HSE06 run on Na5O4H3 (space group Cm, No. 8) finished: theoretical minimum direct band gap = 3.03 eV
r2SCAN run on AgNi2MgSc3 (space group P4/nmm, No. 129), H_{i} finished: interstitial hydrogen binding energy = 1.01 eV, effective volume of one added hydrogen atom = -0.5 Å³, change in total magnetic moment of the cell on adding one H atom = 0.00 μ_B
r2SCAN run on orthorhombic Mo2ZrO8 finished: ΔH_f = -2.53 eV atom⁻¹
r2SCAN run on PtBa2 (space group Pnma, No. 62) finished: ρ_calc = 5.81 g/cm3, E_hull (compound itself excluded from the hull) = -35 meV atom⁻¹, cohesive energy of the solid = 3.97 eV atom⁻¹, density of states at the Fermi level = 0.43 per eV per atom